CsCuFe2Br8 [C2/m] was studied in r2SCAN+U+rVV10, where its E_form equals -0.83 eV atom⁻¹.

Within r2SCAN, Au6Ga2Sb [C2/m] is found to have a per-atom electron population of the occupied Au(5d) states of 9.7, a DOS-weighted average of E − E_F over occupied Au 5d states of -4.66 eV, a per-atom electron population of the occupied Ga(4s) states of 1.4, a DOS-weighted average of E − E_F over occupied Ga 4s states of -6.26 eV, a per-atom electron population of the occupied Ga(4p) states of 2.1 and a DOS-weighted average of E − E_F over occupied Ga 4p states of -4.38 eV.

Ni4AuIn [F-43m] was studied in r2SCAN, where its unscreened Drude plasma energy equals 5.23 eV, its plasmonic quality factor −ε_1/ε_2 at 633 nm equals 0.59, its percentage of solar radiation absorbed by an opaque slab equals 33 %, its visible light transmittance of a 10 nm film equals 29 % and its mean imaginary part of the interband dielectric function from 800 to 2500 nm equals 37.

Within r2SCAN+U, Dy5Mo2O12 [C2] is found to have a m_h at 3° to [100] of 13 mₑ and a m_h* along b of 49 mₑ.

Within r2SCAN, SrCu4Ag [Cmmm] is found to have a density of states at the Fermi level of 0.41 per eV per atom.

Within r2SCAN, InPdSc2 [P4/mmm] is found to have a ħω_p of 4.42 eV, a Fermi velocity v_F (rms) of 5.09 ×10⁵ m/s, a ρ_0 × λ of 13.4 ×10⁻¹⁶ Ω m², a ħω_p,min of 4.31 eV, a maximum plasma frequency of 4.65 eV and a ρλ along the most favorable axis of 12.0 ×10⁻¹⁶ Ω m².

CoO12Pu3Rb2 [P-1] was studied in r2SCAN+U, where its per-atom electron population of the occupied Pu(5f) states equals 4.8, its mean energy of the filled plutonium 5f states measured from the valence band edge equals -1.83 eV, its per-atom electron population of the occupied O(2p) states equals 4.5 and its mean energy of the filled oxygen 2p states measured from the valence band edge equals -2.68 eV.

Al6Ga2La [P4/mmm] was studied in r2SCAN, where its spectral reflectance R(λ) at 450 nm equals 76 %, its spectral reflectance R(λ) at 550 nm equals 74 %, its spectral reflectance R(λ) at 633 nm equals 75 % and its spectral reflectance R(λ) at 650 nm equals 75 %.

MnIr2 [Pnma] was studied in r2SCAN, where its d(log moment)/d(log volume) equals 1.27 and its bulk modulus of elasticity equals 248 GPa.

B2O6RbU [R-3] was studied in HSE06, where its calculated direct gap E_g^dir equals 4.03 eV.

Within r2SCAN, Co3Ir3V2 [Pmmm] is found to have a d_NN(Co–Co) of 2.58 Å, a first-neighbor distance r(V–Co) of 2.58 Å, a first-neighbor distance r(V–Ir) of 2.58 Å and a first-neighbor distance r(Co–Ir) of 2.59 Å.

In2O3 [C2/m] was studied in r2SCAN + spin-orbit coupling, where its SOC-induced valence-band spin splitting equals 0.00 meV, its spin-splitting coefficient α_VB equals 0.00 eV Å, its conduction-band spin splitting Δ_c equals 0.00 meV and its spin-splitting parameter α of the conduction band equals 0.00 eV Å.

AgPd8Pt2 [C2/m] was studied in r2SCAN, where its elastic shear modulus equals 55.2 GPa, its modulus of elasticity equals 151 GPa, its Poisson's ratio equals 0.37, its calculated density equals 13.4 g/cc, its bulk modulus of elasticity equals 187 GPa and its Ranganathan–Ostoja-Starzewski anisotropy index equals 1.0.

BiCaPd2 [Pmmn] was studied in r2SCAN, where its density of states at the Fermi level equals 0.47 per eV per atom.

Au2SbZn2 [I4/mmm] was studied in r2SCAN, where its volume-normalised absorption cross-section of a small spherical particle in water over 400–700 nm equals 11 μm²/μm³ and its volume-normalised absorption cross-section of a small spherical particle in water over 700–1350 nm equals 3.3 μm²/μm³.

AuCs2S4V [Fddd] was studied in r2SCAN+rVV10, where its V_zz at the Cs nucleus equals -6.99 ×10²¹ V/m², its (V_xx − V_yy)/V_zz at the Cs site equals 0.84, its Cs NQCC (absolute value) equals 0.580 MHz, its highest zero-field quadrupole resonance frequency of the Cs nuclei equals 0.115 MHz, its V_zz at the V nucleus equals -0.65 ×10²¹ V/m² and its (V_xx − V_yy)/V_zz at the V site equals 0.52.

Within r2SCAN, ordered Zr0.5Ti0.5Mo7 [Cmmm] is found to have a spectral reflectance R(λ) at 450 nm of 59 %, a spectral reflectance R(λ) at 550 nm of 60 %, a spectral reflectance R(λ) at 633 nm of 62 % and a spectral reflectance R(λ) at 650 nm of 62 %.

ordered NiGe0.25Si0.75 [P21/m] was studied in r2SCAN, where its avg. Bader charge (Ni) equals -0.42 e, its avg. Bader charge (Ge) equals 0.18 e and its avg. Bader charge (Si) equals 0.49 e.

Be2Eu2GeO7 [P-421m] was studied in r2SCAN, where its E_form equals -2.82 eV atom⁻¹.

Nb2PdSi2 [C2/m] was studied in r2SCAN, where its unscreened Drude plasma energy equals 2.26 eV, its minimum unscreened ħω_p over polarizations equals 1.94 eV, its ħω of the lowest plasmon equals 20.11 eV, its percentage of solar radiation absorbed by an opaque slab equals 45 %, its visible light transmittance of a 10 nm film equals 22 % and its width of the hyperbolic region equals 0.00 eV.

AlClO [Pmmn] was studied in r2SCAN+rVV10, where its mean Al Bader volume equals 3.5 Å3, its mean O Bader volume equals 12.9 Å3 and its mean Cl Bader volume equals 27.8 Å3.

La2PBr2 [P-3m1] was studied in r2SCAN+rVV10, where its volume per atom equals 31.4 Å^3/atom.

As2GeZr3 [Immm] was studied in r2SCAN, where its density of states at the Fermi level equals 0.46 per eV per atom.

GaOSc4Sn [Cmcm] was studied in r2SCAN, where its orbital-resolved DOS at E_F for Sc 3d (eV⁻¹ per Sc atom) equals 0.83, its orbital-resolved DOS at E_F for Ga 4s (eV⁻¹ per Ga atom) equals 0.007, its orbital-resolved DOS at E_F for Ga 4p (eV⁻¹ per Ga atom) equals 0.11, its orbital-resolved DOS at E_F for Sn 5s (eV⁻¹ per Sn atom) equals 0.005, its orbital-resolved DOS at E_F for Sn 5p (eV⁻¹ per Sn atom) equals 0.059 and its orbital-resolved DOS at E_F for O 2p (eV⁻¹ per O atom) equals 0.019.